crystal, symmetry, case, method, remark, result, experiment
(001)-oriented Ruddlesden-Popper Al2La2O7Sr surface, I4/mmm, -, r2SCAN meta-GGA, -, surface energy 0.98 J/m², -
triclinic Ag4Al7GaNa4O16, P1, -, HSE06 hybrid DFT, -, volume 12.7 Å³ per atom, -
monoclinic O6RhTiV, P21, -, r2SCAN meta-GGA, -, shear modulus 69 GPa; Young's modulus 182 GPa, -
Ca8Mn15BeP16, P1, -, r2SCAN meta-GGA, -, bulk modulus 65 GPa, -
monoclinic CLa48Ni15, Cm, non-spin-polarized, r2SCAN meta-GGA, -, density 6.48 g/cm³; cohesive energy 4.31 eV/atom; states at Fermi level 1.066 per eV per atom, -
rhombohedral BPd6Y2, R-3m, -, DFT (PBEsol), -, energy of formation -0.85 eV per atom, -
rhombohedral CaS2Sc, R-3m, compare: mixture, RPBE, -, volume in RPBE 20.78 Å³ per atom; formation energy in RPBE -1.874 eV per atom, -
monoclinic Ga2Te3 (digallium tritelluride), Cc, (110) face, r2SCAN+rVV10, may be polar, surface energy 0.54 J/m², -
hexagonal Ca7Cl2H12, P-6, -, r2SCAN meta-GGA, -, net moment 0.00 μB per atom, -
rhombohedral GeSe (germanium monoselenide), R-3m, -, r2SCAN+D4, -, net moment 0.00 μB per atom, -
CaPt3O6, Cmmm, -, r2SCAN meta-GGA, -, shear modulus 73 GPa; Young's modulus 195 GPa, -
HgSn7S8, Pmc21, -, r2SCAN+rVV10, -, bulk modulus 29 GPa, -
hexagonal S6Ta3Tc, P6322, -, r2SCAN meta-GGA, -, volume 17.3 Å³ per atom, -
monoclinic Mg3NiP8Si4, C2, -, r2SCAN meta-GGA, -, volume 20.0 Å³ per atom, -
cubic Ir2Nb3OSn, Fd-3m, -, r2SCAN meta-GGA, -, net moment 0.00 μB per atom, -
orthorhombic Cs2F4Sn, Pnma, -, HSE06 hybrid DFT, -, calculated least direct gap 3.26 eV; calculated band gap with spin-orbit coupling 3.23 eV, -
(11-22)-oriented hexagonal As6Cu5RhSr6 surface, P-62m, -, r2SCAN meta-GGA, -, adsorption energy of whole CH4 in r2SCAN -0.19 eV, -
(010)-oriented orthorhombic Gd3Ir surface, Pnma, -, r2SCAN+rVV10, -, surface energy 1.05 J/m², -
tetragonal Al2GeN4Zn, I-42m, -, r2SCAN meta-GGA, -, shear modulus 117 GPa; Young's modulus 294 GPa, -
orthorhombic CrAsO3 (chromium(III) arsenite), Pnma, (001) face, r2SCAN+U, -, ionization potential 5.81 eV, -
(102)-oriented chalcopyrite zinc germanium arsenide surface, -, -, r2SCAN meta-GGA, -, surface energy 0.74 J/m², -
LuScC, R3, -, r2SCAN meta-GGA, -, net moment 0.00 μB per atom, -
Cu2MgSiTe4, I-42m, -, r2SCAN+rVV10, -, volume 27.4 Å³ per atom, -
monoclinic CsLaTe2, C2/m, -, r2SCAN+rVV10, -, bulk modulus 27 GPa, -
triclinic Bi6C14Cs2Pb, P1, -, r2SCAN+rVV10, -, bulk modulus 49 GPa, -
tetragonal IrPd7S8, P-4, -, r2SCAN meta-GGA, -, shear modulus 36 GPa; Young's modulus 100 GPa, -
monoclinic CuHfKSe2Te, C2/m, -, r2SCAN meta-GGA, -, calculated band gap 0.11 eV, -
Hf4Ta4Si9As3SeS3, P4mm, -, r2SCAN meta-GGA, -, mean surface energy of the equilibrium shape 0.59 J/m²; share of the equilibrium shape on its main form of face 75 %; flatness of the equilibrium shape 6.24; elongation of the equilibrium shape 1; sphericity of the equilibrium shape 0.56; formation energy of a 5 nm particle -0.721 eV per atom, -
α-Ga2O3, R-3c, -, evGW0, -, calculated band gap 5.50 eV, "band gap = 5.1 eV (α, corundum)"
RhV3S4, C2/m, -, r2SCAN meta-GGA, -, energy of formation -1.02 eV per atom, -
triclinic O7Ta2Ti, P-1, -, HSE06 hybrid DFT, -, volume 13.3 Å³ per atom, -
monoclinic Ag7As8CuO32Sr8, C2, -, r2SCANh, -, energy of formation -1.82 eV per atom, -